DFT results

Q: What does DFT-PBEsol give for a neutral Np vacancy in NpAl2 (Fd-3m) (24-atom cell)?
A: The DOS within ~0.4 eV of EF is 1.790 states/eV per atom, the spin polarization near EF is 68.96 %, the net spin magnetic moment per cell is 29.04 Bohr magnetons and the maximum atom-resolved spin moment is 3.683 Bohr magnetons.

Q: What does PBEsol+D3(BJ) give for CaAg6Ga4 (P-6m2, #187)?
A: The DOS within ~0.4 eV of EF is 0.350 states/eV per atom.

Task: estimate the optB88-vdW result for neutral antisite Pt on the Sc sublattice (4-fold site) in Sc6PtSe2 (P-62m, #189) (27-atom supercell).
Answer: DOS within ~0.4 eV of EF 0.936 states/eV per atom

Task: estimate the DFT (LDA) result for a neutral O interstitial in MgMo2Si2 (P4/mbm, #127) (30-atom supercell).
Answer: DOS within ~0.4 eV of EF 0.334 states/eV per atom

Task: estimate the DFT-PBEsol result for Pd3SbO8 (R-3m, #166).
Answer: DOS within ~0.4 eV of EF 0.512 states/eV per atom

Task: estimate the HISS result for Pt on the Au site (5-fold site) in Sr2Au3Sn4Ge (C222, #21) (substitution level 1/9).
Answer: DOS within ~0.4 eV of EF 0.277 states/eV per atom

Q: What does HSE12s give for W on the Sc site in NiAs-type scandium monotelluride (5.56% W doping)?
A: The DOS within ~0.4 eV of EF is 0.564 states/eV per atom.

Q: What does r2SCAN-L give for HfRhSn (P-62c, #190)?
A: The DOS within ~0.4 eV of EF is 0.352 states/eV per atom.

Task: estimate the DFT (LDA) result for Y4GeBi2Te (P2/m, #10).
Answer: DOS within ~0.4 eV of EF 0.234 states/eV per atom

Q: What does DFT-PBEsol give for Ni substituting for Ir in EuIrAl4Si2 (P4/mmm) (1 in 4)?
A: The DOS within ~0.4 eV of EF is 0.535 states/eV per atom, the spin polarization near EF is 54.15 %, the net spin magnetic moment per cell is 27.23 Bohr magnetons and the maximum atom-resolved spin moment is 6.733 Bohr magnetons.

Q: What does r2SCAN+SOC give for Zr3Ga5 (Cmcm, #63)?
A: The DOS within ~0.4 eV of EF is 0.358 states/eV per atom.

Q: What does r2SCAN+SOC give for Zr2WTi2C5 (R-3m)?
A: The DOS within ~0.4 eV of EF is 0.226 states/eV per atom.